Crystal, Symmetry, Theory, Drude plasma frequency [eV], Fermi-surface rms average of v_F [×10⁵ m/s], Resistivity–mean free path product (ρλ) [×10⁻¹⁶ Ω m²], Lowest Drude plasma frequency [eV], Maximum Drude plasma frequency [eV], Product of resistivity and electron mean free path along the most favourable axis [×10⁻¹⁶ Ω m²]
La₅AgIn₄, P4/mmm, r²SCAN, 3.11, 4.44, 25.8, 2.84, 3.24, 23.5
Zr₂Ni₆Zn, C2/m, r²SCAN, 2.77, 2.54, 17.8, 2.43, 3.16, 14.5